Computed values

[PBEsol] Mn3CoFe6Ni6 (I4mm), +3% uniaxial strain along [001], other dimensions held: density of states within about 0.4 eV of the Fermi level = 1.193 states/eV per atom, spin polarisation near the Fermi level = 6.19 %, largest spin moment on one atom = 3.058 μB, energy relative to the unstrained cell = 7.797 meV/atom, uniaxial stress, positive in tension = 7.769 GPa
[PBEsol+SOC] Al3 Mn1 (P42/mnm, tetragonal), (001) in-plane biaxial strain of +1.6%: density of states within about 0.4 eV of the Fermi level = 0.386 states/eV per atom, largest spin moment on one atom = 0.979 μB, largest orbital moment on one atom, in size = 0.015 μB
[PBEsol] silver bismuth telluride (AgBiTe2) (R-3m, rhombohedral), initial space group R-3m: density of states within about 0.4 eV of the Fermi level = 0.244 states/eV per atom
[AM05] ordered AgBa0.5Sr0.25Ca0.25Bi (C2/m, monoclinic): density of states within about 0.4 eV of the Fermi level = 0.088 states/eV per atom